At the r²SCAN level, BaB₂C₂ in #140 shows a crystallographic density D_x of 4.57 g cm⁻³ and an energy of cohesion of 6.23 eV/atom.